Calculated properties

Compound & Space group & Case & Theory & Remark & Hole conductivity effective mass (directional harmonic mean) [m0] \\
\hline
thortveitite-type indium digermanate & C2/m & +2.4% biaxial strain in the (010) plane & PBE & doubtful & 0.988 \\
w-boron nitride & - & +1.2% uniaxial strain along [1-100] & PBEsol & - & 0.690 \\